YCsI4 (C2/c) was studied in HSE06, where its calculated band gap equals 3.97 eV.

Within r2SCAN+U ΔSCF, scaled to measurement, PbCa3Se4 (R-3m) is found to have an estimated position of the lowest-energy 4f–5d absorption of trivalent cerium of 2.67 eV.

BeHgS2(1 1 0) surface (I-42d) was studied in HSE06, as a correction to r2SCAN+rVV10, where its ionization energy (HSE06) equals 6.48 eV and its electron affinity χ of the lowest-energy surface calculated with HSE06 equals 3.95 eV.

ReTiHf (Imma) was studied in r2SCAN, where its K0 equals 186 GPa.

Within r2SCANh, HfLa2Se5 (Pnma) is found to have a magnetic moment per atom of 0.00 Bohr magnetons per atom.

Within the study of doping limits (r2SCAN, against HSE06's band edges), ZrSr6O8 (Fm-3m) is found to have an n-type doping limit below the conduction band minimum of -0.06 eV and a Fermi-level limit for hole doping, measured upward from the top of the valence band of 1.63 eV.

Within r2SCAN, a dilute Ir impurity in C49 hafnium disilicide (Cmcm) is found to have a heat of solution of iridium on the silicon sublattice of -0.45 eV, a ΔH_sol(Ir on Si site) at saturation of 1.33 eV and a misfit volume of substitutional iridium on the silicon sublattice of 1.5 Å³.

Within r2SCAN, Bi2Ge2Se5 (P-3m1) is found to have a heat of formation of -0.29 eV atom⁻¹.